| Crystal | Symmetry | Case | Method | Remark | Substitution energy [eV] |
|---|---|---|---|---|---|
| rock-salt scandium phosphide | Fm-3m, no. 225 | S_P defect, 1 in 27 | r2SCAN | - | -1.61 |
| Ti5V3C2N2 | Cm, no. 8 | Si_C defect (next to 3 Ti and 3 V), 1 in 4 | r2SCAN+D3(BJ) | - | 3.20 |
| Ti3AlC | R-3m, no. 166 | Ni_Al defect, 1 in 7 | r2SCAN | - | 0.88 |
| ordered In0.375Ga0.25Al0.375As | P222, no. 16 | Mg_In defect (site 2 of 3), 1 in 6 | HSE06 | doubtful: it includes the strain energy of another functional's geometry | 0.43 |
| FeIr3 | P4/mmm, no. 123 | W_Fe defect, 1 in 8 | OFR2 | doubtful: it includes the strain energy of another functional's geometry | -1.41 |
| YSeO3F | P21/c, no. 14 | H_O defect (3-fold site), 1 in 12 | r2SCAN | - | 4.48 |
| ordered Mg0.625Zn0.375 | C2/m, no. 12 | Au_Zn defect (next to 8 Mg and 4 Zn), 1 in 12 | PBEsol | - | -1.24 |
| Ag2CdSiS3Se | Cm, no. 8 | I_Se defect, 1 in 4 | LDA | doubtful: it includes the strain energy of another functional's geometry | 0.93 |
| Rb2K2CdP2 | R-3m, no. 166 | Ba_Rb defect, 1 in 8 | r2SCAN | - | -0.30 |
| SrBi2O4 | R-3m, no. 166 | Sn_Bi defect, 1 in 8 | rVV10 | - | -0.05 |
| chalcopyrite silver gallium telluride | - | Ni_Ag defect, 1 in 8 | PBEsol | - | 0.60 |
| ScMn3Ni8 | P3m1, no. 156 | Co_Ni defect (site 1 of 4), 1 in 24 | PBEsol | - | 0.08 |
| MgTaNi2 | P4/mmm, no. 123 | Ti_Ta defect, 1 in 8 | r2SCAN+SOC | doubtful: it includes the strain energy of another functional's geometry | -0.57 |
| chalcopyrite copper indium diselenide | - | Br_Se defect, 1 in 16 | r2SCAN | - | 0.95 |
| ordered Hf0.5Ti0.5Mn2 | F-43m, no. 216 | Mo_Ti defect, 1 in 4 | PBEsol | - | 0.86 |
| A15 trimolybdenum silicide | Pm-3n, no. 223 | Zn_Mo defect, 1 in 24 | HSE06 | - | 2.00 |
| Sc3Al2N5 | R-3m | O substituting for N (site 3 of 3), 1 in 20 | r2SCAN | - | -2.63 |
| TiRuSi | Pnma, no. 62 | Al_Si defect, 1 in 8 | PBEsol | - | 1.39 |
| CaGe2O5 | P-1 | Hf substituting for Ca, 1 in 4 | rev-vdW-DF2 | doubtful: it includes the strain energy of another functional's geometry | 0.97 |
| Rb2AuBi | Cmcm, no. 63 | Mn_Au defect, 1 in 8 | HSE06 | - | 1.09 |
| tetragonal diplatinum silicide | - | Nb_Si defect, 1 in 8 | PBEsol | - | 2.12 |
| Pt3Ni | Pmmm, no. 47 | Cu_Ni defect, 1 in 8 | PET-OMat-S (machine-learned potential) | - | -0.11 |
| Sc2Co3Si | P63/mmc, no. 194 | In_Si defect, 1 in 6 | HSE06 | - | 2.58 |
| yttrium indium oxide | P63cm, no. 185 | Ti_In defect, 1 in 6 | MACE-MPA-0 (machine-learned potential) | - | -4.14 |